{"formula": "aqueous conversion of [Al(C4H2O4)(H2O)4]⁺ (octahedral, singlet, ligand bound by 2 carboxyl O) to [Al(C4H2O4)(H2O)5]⁺ (octahedral, singlet, ligand bound by 1 carboxyl O)", "case": "balanced by liquid water; ligand, in any protonation state: maleate", "xc": "LC-ωPBE-D3(BJ)/SMD//B3LYP-D4 with no outer waters", "remark": "not checked against measurements", "standard Gibbs energy change at 25 °C [kJ/mol]": 13.9}
{"formula": "amorphous SiOₓ with x = 1.75 (modelled as Si40O70)", "case": "one H2 molecule, at one cell's bottleneck, in a ring of 7 Si and 5 O atoms, centred 1.91 Å from the nearest atom of the undisturbed glass, closest contact H to O 2.19 Å", "xc": "rev-vdW-DF2 on r2SCAN+rVV10 geometries", "remark": "not checked against measurements; the glass is a bond-switching model", "barrier to permeation (highest point of the easiest path through the glass, relative to the free gas) [eV]": 0.54, "barrier to diffusion (highest point of the easiest path through the glass, relative to the lowest site) [eV]": 0.69}
{"formula": "low-density amorphous InGaZnO4 (4.75 g/cm³)", "case": "O atom (neighbours Ga at 1.83 Å (which has 4 O), Zn at 1.98 Å (4 O), In at 2.18 Å (3 O); 3.72 Å from the defect) at an O vacancy (charge 0; the missing O was bonded to 3 In; nearest metals In at 1.9 Å, In at 2.0 Å, In at 3.0 Å, Zn at 3.3 Å and In at 3.6 Å)", "xc": "r2SCAN with a full core hole", "remark": "such values missed their lab check; a learned potential made the glass", "shift of the onset of the O K-edge absorption (relative to the same atom without the defect) [eV]": -0.16, "shift of the centroid of the O K-edge absorption (relative to the same atom without the defect) [eV]": -0.10}
{"formula": "amorphous Ga-Zn oxide (Ga:Zn = 5:1)", "case": "Zn atom (bonded to 4 O; 3.14 Å from the defect) at an O vacancy holding two H (charge +2; as one H on metal and a hydroxyl; the missing O was bonded to 3 Ga; nearest metals Ga at 1.8 Å, Ga at 1.9 Å, Ga at 2.2 Å, Ga at 3.4 Å and Ga at 3.7 Å)", "xc": "r2SCAN", "remark": "not checked against measurements; a learned potential made the glass; without the cell's charged background, about 0.2 eV higher per unit of positive charge; with the core hole its sign may differ", "initial-state Zn 1s binding-energy shift (relative to its element's mean in the defect-free film) [eV]": 0.54, "initial-state Zn 1s binding-energy shift (relative to the same atom without the defect) [eV]": 0.23}
{"formula": "gas-phase reaction Al(CH3CH(CH2)CH3)2Br → Al(CH3CH(CH2)CH3)(CH3)Br + CH3CHCH2", "xc": "PBE0-D3(BJ)", "magnitude of the transition state's imaginary frequency [cm-1]": 452, "C-C distance in the transition state (breaking bond) [Å]": 2.14, "Al-C distance in the transition state (breaking bond) [Å]": 2.005, "Al-C distance in the transition state (forming bond) [Å]": 2.118}
{"formula": "Ni(CO)3* decomposition to Ni(CO)2* + CO* on an Ni-terminated δ-Ni2Si(100) slab with axes labelled so that b < a < c", "xc": "rev-vdW-DF2", "remark": "this method missed its lab check", "activation barrier from the adsorbed reactant [eV]": 0.37}
{"formula": "the product complex of the gas-phase abstraction MoH2Cp2 + O → MoHCp2 + OH", "case": "triplet", "xc": "ωB97X-D3(BJ)", "Mo-H distance (bond that the reaction breaks) [Å]": 2.53, "Mo-H Mayer bond order (bond that the reaction breaks)": 0.05, "O-H distance (bond that the reaction forms) [Å]": 0.96, "O-H Mayer bond order (bond that the reaction forms)": 0.95}
{"formula": "amorphous Ga-Zn mixed oxide with a molar Ga-to-Zn ratio of 2:1", "case": "Ga atom (neighbours O at 1.83, 1.86 and 1.87 Å; nearest metal Zn at 2.64 Å; 4.53 Å from the defect) with the most spin in its sphere at an O vacancy holding one H (charge 0; as H on metal; the missing O was bonded to 2 Ga and 1 Zn; nearest metals Ga at 1.9 Å, Ga at 2.0 Å, Zn at 2.1 Å, Ga at 2.6 Å and Zn at 3.1 Å)", "xc": "HSE06 on r2SCAN geometries", "remark": "not checked against measurements; a learned potential made the glass; this method's Ga and In couplings were 30 to 70% too small in two measured radicals; the isotropic part lacks core polarization; this form is never the stable one in HSE06", "isotropic ⁶⁹Ga hyperfine coupling [MHz]": 2269, "principal ⁶⁹Ga hyperfine value (smallest in size) [MHz]": 2193, "principal ⁶⁹Ga hyperfine value (middle in size) [MHz]": 2195, "principal ⁶⁹Ga hyperfine value (largest in size) [MHz]": 2419}
{"formula": "Cl⁻ formation from gaseous WClBr4 by electron-induced ion-pair dissociation, leaving WBr4⁺", "xc": "ωB97M-V//ωB97X-D3(BJ)", "remark": "not checked against measurements", "thermochemical threshold energy at 0 K [eV]": 6.96}
{"formula": "gas-phase dissociation Al(acac)3 → Al(acac)2 + acac", "case": "acac: acetylacetonato", "xc": "PBE0-D3(BJ)//ωB97X-D3(BJ)", "remark": "not checked against measurements", "bond dissociation energy at 0 K [eV]": 4.30}
{"formula": "amorphous In-Ga-Zn oxide (In:Ga:Zn = 4:1:1)", "case": "O atom (bonded to 4 In; 2.54 Å from the defect) (the lower in coupling of 2 such) at interstitial H (charge -1; as H on metal; nearest metals In at 1.7 Å, In at 2.1 Å, In at 3.1 Å, Ga at 3.2 Å and Ga at 3.4 Å)", "xc": "r2SCAN", "remark": "such values missed their lab check; a learned potential made the glass; usually not the lowest form at this charge", "quadrupole coupling C_Q of ¹⁷O [MHz]": -1.37, "field-gradient asymmetry η": 0.75}
{"formula": "an isolated pair of neutral Zn and Rh atoms", "case": "lowest electronic state found, relative to the separate atoms", "xc": "scalar-relativistic CCSD(T)", "remark": "not checked against measurements; less sure, as one determinant describes the pair poorly", "interaction energy (1.2 Å apart) [eV]": 55.47}
{"formula": "gas-phase dissociative ionization e⁻ + WCp(NO) → W(NO) + Cp⁺ + 2 e⁻", "xc": "r2SCAN-D4//ωB97X-D3(BJ)", "remark": "not checked against measurements; a ground state's spin is unsure", "thermochemical threshold energy at 0 K [eV]": 12.31}
{"formula": "Hf(N(CH3)2)(NH2)/HfN(100) (Hf/N-terminated)", "xc": "optB88-vdW//rev-vdW-DF2", "remark": "the same calculation in rev-vdW-DF2 missed its lab check; the program warned about an electronic state", "formation energy (against Hf(s), CH4(g), NH3(g) and H2(g)) [eV]": -0.87}
{"formula": "wurtzite cadmium selenide", "sg": "P6_3mc", "case": "germanium-on-cadmium substitution, under the most favourable growth conditions for the dopant, Δμ_Ge = 0 eV and Δμ_Cd = -0.97 eV relative to the elemental phases", "xc": "r2SCAN+rVV10 with HSE06 band edges", "remark": "not checked against measurements", "formation energy with Fermi level at valence band top (charge +2) [eV]": -1.00, "formation energy with Fermi level in mid gap [eV]": 0.59}
{"formula": "CuCl + CuCl fragmentation channel of gas-phase (CuCl)2", "xc": "PBE0-D3(BJ)//ωB97X-D3(BJ)", "remark": "not checked against measurements", "bond dissociation energy at 0 K [eV]": 2.20}